Calculated properties

Formula; Space group; Theory; Result
CaIrZn; #12; r2SCAN meta-GGA; "ε1 at 633 nm 7.1; absorptive part ε2 of the complex permittivity for 633 nm light 20"
C₁₅H₁₂ClNO₂; #5; r2SCAN+rVV10; "electron m* (∥ b) 1.6 m_e; me* at 6° from the (100) plane normal 16 m_e; effective electron mass at 6° to the c direction 26 m_e"
BaLuCuFeO5; P4mm; r2SCAN+U; "dNN(Fe–O) 1.85 Å; dNN(Cu–O) 1.93 Å; dNN(Lu–O) 2.34 Å; dNN(Ba–O) 2.75 Å"
K₂ThPuSe₄; #10; r2SCAN+rVV10; abs(m_spin) on Pu (SOC) 5.00 μ_B
Sr3Fe2O4Cl2; I4/mmm; r2SCAN+U; "formation energy relative to the convex hull 41 meV atom⁻¹; density 4.62 g/cm^3"
Mg₃Al₁₄O₂₄; #8; r2SCAN meta-GGA; energy spacing of the two uppermost valence bands 0.29 eV
Y₄PtAsS₂; #10; r2SCAN meta-GGA; Fermi-level density of states g(EF) in the presence of SOC 0.50 per eV per atom
MgPd₃Sn₃; #148; r2SCAN meta-GGA; density of electronic states at εF 0.25 per eV per atom